First-principles data

MgAu4Zn5 (C2/m) was studied in r²SCAN, where its average Bader volume of Mg equals 5.7 Å3, its average Bader volume of Au equals 22.4 Å3 and its average Bader volume of Zn equals 12.9 Å3.
PtZn2Al (Pmmn) was studied in r²SCAN, where its imaginary dielectric function ε2 (interband only) at 3 eV equals 16 and its imaginary dielectric function ε2 (interband only) at 5 eV equals 7.1.